DFT results

At the HSE06 level, a Si(i) center in 4H-SiC (4H polytype, charge +3, spin 1/2, about C3v symmetry, nucleus: C with 4 Si at 1.81 to 1.90 Å, 3.64 Å from the atom with the most spin, mean of 3 alike) (remark: this charge is never the stable one) shows a ¹³C hyperfine A-tensor eigenvalue closest to zero of 3.50 MHz, an A(¹³C) principal value (second largest in magnitude) of 3.66 MHz, an A(¹³C) principal value (largest in magnitude) of 4.90 MHz and a core-polarization correction to the ¹³C Fermi-contact hyperfine coupling of -0.25 MHz.
At the HSE06 level, a Cl(C) center in cubic C (space group Fd-3m) (charge 0, spin 3/2, about C2v symmetry, nucleus: C with 4 C at 1.52 to 1.55 Å, 4.58 Å from the atom with the most spin, mean of 2 alike) (remark: the ground state is unsure) shows a ¹³C hyperfine A-tensor eigenvalue closest to zero of 9.91 MHz, an A(¹³C) principal value (second largest in magnitude) of 9.96 MHz, an A(¹³C) principal value (largest in magnitude) of 12.7 MHz and a core-polarization correction to the ¹³C Fermi-contact hyperfine coupling of -0.54 MHz.